We ran scalar-relativistic CCSD(T) on a free pair of neutral silicon and palladium atoms (lowest-energy state found, zero impact parameter, as a function of c.m. collision energy) (remark: not checked against measurements) and found that its distance of closest approach (at 1 eV) is 1.625 Å, its distance of closest approach (at 3 eV) is 1.559 Å, its distance of closest approach (at 10 eV) is 1.419 Å, its distance of closest approach (at 30 eV) is 1.232 Å, its distance of closest approach (at 100 eV) is 0.997 Å and its distance of closest approach (at 1000 eV) is 0.531 Å.
When a free pair of neutral boron and tellurium atoms (lowest-energy state found, zero impact parameter, as a function of c.m. collision energy) is calculated with scalar-relativistic LDA (remark: not checked against measurements), the distance of closest approach (at 1 eV) is 1.470 Å, the distance of closest approach (at 3 eV) is 1.421 Å, the distance of closest approach (at 10 eV) is 1.300 Å, the distance of closest approach (at 30 eV) is 1.113 Å, the distance of closest approach (at 100 eV) is 0.845 Å and the distance of closest approach (at 300 eV) is 0.620 Å.
When a free pair of neutral bromine and cesium atoms (lowest-energy state found, zero impact parameter, as a function of c.m. collision energy) is calculated with scalar-relativistic CCSD(T) (remark: not checked against measurements), the distance of closest approach (at 1 eV) is 2.189 Å, the distance of closest approach (at 3 eV) is 2.092 Å, the distance of closest approach (at 10 eV) is 1.878 Å, the distance of closest approach (at 30 eV) is 1.587 Å, the distance of closest approach (at 100 eV) is 1.247 Å and the distance of closest approach (at 300 eV) is 0.951 Å.
We ran scalar-relativistic MP2 on an isolated pair of neutral Zr and Pb atoms (lowest electronic state found, head-on collision, by centre-of-mass energy) (remark: not checked against measurements) and found that its distance of closest approach (at 300 eV) is 0.992 Å, its distance of closest approach (at 1000 eV) is 0.741 Å and its distance of closest approach (at 3000 eV) is 0.538 Å.
When a free pair of neutral calcium and xenon atoms (lowest-energy state found, zero impact parameter, as a function of c.m. collision energy) is calculated with scalar-relativistic MP2 (remark: not checked against measurements), the distance of closest approach (at 1 eV) is 2.719 Å, the distance of closest approach (at 3 eV) is 2.321 Å, the distance of closest approach (at 10 eV) is 1.924 Å, the distance of closest approach (at 30 eV) is 1.570 Å, the distance of closest approach (at 100 eV) is 1.193 Å and the distance of closest approach (at 300 eV) is 0.883 Å.
When a free pair of neutral yttrium and tellurium atoms (lowest-energy state found, zero impact parameter, as a function of c.m. collision energy) is calculated with scalar-relativistic CCSD(T) (remark: not checked against measurements), the distance of closest approach (at 3000 eV) is 0.496 Å.
We ran scalar-relativistic MP2 on an isolated pair of neutral H and Os atoms (lowest electronic state found, head-on collision, by centre-of-mass energy) (remark: not checked against measurements; less sure, as one determinant describes the pair poorly) and found that its distance of closest approach (at 3000 eV) is 0.1301 Å.
We ran scalar-relativistic ωB97M-V on a free pair of neutral hafnium and bismuth atoms (lowest-energy state found, zero impact parameter, as a function of c.m. collision energy) (remark: not checked against measurements) and found that its distance of closest approach (at 300 eV) is 1.033 Å, its distance of closest approach (at 1000 eV) is 0.783 Å and its distance of closest approach (at 3000 eV) is 0.591 Å.
When an isolated pair of neutral Co and Se atoms (lowest electronic state found, head-on collision, by centre-of-mass energy) is calculated with scalar-relativistic MP2 (remark: not checked against measurements; less sure, as one determinant describes the pair poorly), the distance of closest approach (at 1 eV) is 1.668 Å and the distance of closest approach (at 100 eV) is 0.993 Å.
We ran scalar-relativistic CCSD(T) on a free pair of neutral neon and strontium atoms (lowest-energy state found, zero impact parameter, as a function of c.m. collision energy) (remark: not checked against measurements) and found that its distance of closest approach (at 1000 eV) is 0.4613 Å and its distance of closest approach (at 3000 eV) is 0.301 Å.
When a free pair of neutral helium and copper atoms (lowest-energy state found, zero impact parameter, as a function of c.m. collision energy) is calculated with scalar-relativistic MP2 (remark: not checked against measurements), the distance of closest approach (at 1 eV) is 1.499 Å, the distance of closest approach (at 3 eV) is 1.203 Å, the distance of closest approach (at 10 eV) is 0.969 Å, the distance of closest approach (at 30 eV) is 0.764 Å, the distance of closest approach (at 100 eV) is 0.537 Å and the distance of closest approach (at 300 eV) is 0.3644 Å.
When a free pair of neutral boron and chlorine atoms (lowest-energy state found, zero impact parameter, as a function of c.m. collision energy) is calculated with scalar-relativistic r²SCAN (remark: not checked against measurements), the distance of closest approach (at 1000 eV) is 0.2893 Å and the distance of closest approach (at 3000 eV) is 0.1617 Å.
We ran scalar-relativistic MP2 on a free pair of neutral calcium and palladium atoms (lowest-energy state found, zero impact parameter, as a function of c.m. collision energy) (remark: not checked against measurements) and found that its distance of closest approach (at 1000 eV) is 0.587 Å and its distance of closest approach (at 3000 eV) is 0.4006 Å.
We ran scalar-relativistic r²SCAN on a free pair of neutral barium and lead atoms (lowest-energy state found, zero impact parameter, as a function of c.m. collision energy) (remark: not checked against measurements; lacks spin-orbit coupling, which matters here) and found that its distance of closest approach (at 1 eV) is 2.385 Å, its distance of closest approach (at 3 eV) is 2.219 Å, its distance of closest approach (at 10 eV) is 1.959 Å, its distance of closest approach (at 30 eV) is 1.672 Å and its distance of closest approach (at 100 eV) is 1.339 Å.
When an isolated pair of neutral Cl and Zr atoms (lowest electronic state found, head-on collision, by centre-of-mass energy) is calculated with scalar-relativistic MP2 (remark: not checked against measurements), the distance of closest approach (at 10 eV) is 1.527 Å, the distance of closest approach (at 30 eV) is 1.324 Å, the distance of closest approach (at 100 eV) is 1.046 Å, the distance of closest approach (at 300 eV) is 0.795 Å, the distance of closest approach (at 1000 eV) is 0.541 Å and the distance of closest approach (at 3000 eV) is 0.3694 Å.
When an isolated pair of neutral Sb and Bi atoms (lowest electronic state found, head-on collision, by centre-of-mass energy) is calculated with scalar-relativistic r²SCAN (remark: not checked against measurements), the distance of closest approach (at 300 eV) is 1.051 Å, the distance of closest approach (at 1000 eV) is 0.787 Å and the distance of closest approach (at 3000 eV) is 0.577 Å.
We ran scalar-relativistic LDA on a free pair of neutral neon and manganese atoms (lowest-energy state found, zero impact parameter, as a function of c.m. collision energy) (remark: not checked against measurements) and found that its distance of closest approach (at 1000 eV) is 0.4022 Å and its distance of closest approach (at 3000 eV) is 0.2537 Å.
When an isolated pair of neutral F and W atoms (lowest electronic state found, head-on collision, by centre-of-mass energy) is calculated with scalar-relativistic r²SCAN (remark: not checked against measurements; lacks spin-orbit coupling, which matters here), the distance of closest approach (at 1 eV) is 1.421 Å, the distance of closest approach (at 3 eV) is 1.375 Å, the distance of closest approach (at 10 eV) is 1.264 Å, the distance of closest approach (at 30 eV) is 1.107 Å and the distance of closest approach (at 100 eV) is 0.891 Å.
We ran scalar-relativistic MP2 on an isolated pair of neutral Be and Na atoms (lowest electronic state found, head-on collision, by centre-of-mass energy) (remark: not checked against measurements) and found that its distance of closest approach (at 1 eV) is 2.063 Å, its distance of closest approach (at 3 eV) is 1.674 Å, its distance of closest approach (at 10 eV) is 1.157 Å, its distance of closest approach (at 30 eV) is 0.831 Å, its distance of closest approach (at 100 eV) is 0.584 Å and its distance of closest approach (at 300 eV) is 0.3891 Å.
We ran scalar-relativistic r²SCAN on a free pair of neutral germanium and technetium atoms (lowest-energy state found, zero impact parameter, as a function of c.m. collision energy) (remark: not checked against measurements; r2SCAN's free Tc atom has a configuration that isn't the lowest in CCSD(T)) and found that its distance of closest approach (at 1 eV) is 1.755 Å, its distance of closest approach (at 3 eV) is 1.691 Å, its distance of closest approach (at 10 eV) is 1.551 Å, its distance of closest approach (at 30 eV) is 1.352 Å and its distance of closest approach (at 100 eV) is 1.090 Å.
We ran scalar-relativistic r²SCAN on an isolated pair of neutral Cr and Xe atoms (lowest electronic state found, head-on collision, by centre-of-mass energy) (remark: not checked against measurements) and found that its distance of closest approach (at 1000 eV) is 0.619 Å and its distance of closest approach (at 3000 eV) is 0.440 Å.
When a free pair of neutral cadmium and tungsten atoms (lowest-energy state found, zero impact parameter, as a function of c.m. collision energy) is calculated with scalar-relativistic LDA (remark: not checked against measurements; lacks spin-orbit coupling, which matters here), the distance of closest approach (at 1 eV) is 2.158 Å, the distance of closest approach (at 3 eV) is 2.013 Å, the distance of closest approach (at 10 eV) is 1.770 Å, the distance of closest approach (at 30 eV) is 1.506 Å and the distance of closest approach (at 100 eV) is 1.215 Å.
We ran scalar-relativistic PBE0 on a free pair of neutral argon and cadmium atoms (lowest-energy state found, zero impact parameter, as a function of c.m. collision energy) (remark: not checked against measurements) and found that its distance of closest approach (at 1 eV) is 2.452 Å, its distance of closest approach (at 3 eV) is 2.075 Å, its distance of closest approach (at 10 eV) is 1.702 Å, its distance of closest approach (at 30 eV) is 1.392 Å, its distance of closest approach (at 100 eV) is 1.069 Å and its distance of closest approach (at 300 eV) is 0.817 Å.
We ran scalar-relativistic r²SCAN on a free pair of neutral argon and lead atoms (lowest-energy state found, zero impact parameter, as a function of c.m. collision energy) (remark: not checked against measurements) and found that its distance of closest approach (at 300 eV) is 0.882 Å, its distance of closest approach (at 1000 eV) is 0.634 Å and its distance of closest approach (at 3000 eV) is 0.4425 Å.